SiTe (Cm) by r2SCAN+rVV10 → energy above the ground-state hull 113 meV atom⁻¹, E<sub>coh</sub> per atom 3.63 eV/atom, volumetric mass density 4.21 g cm⁻³, formation energy with SOC 0.037 eV/atom
AgBiF<sub>4</sub> (I4<sub>1</sub>md) by r²SCAN → energy above the ground-state hull 92 meV atom⁻¹, E<sub>coh</sub> per atom 3.49 eV/atom, volumetric mass density 5.94 g cm⁻³, formation energy with SOC -1.946 eV/atom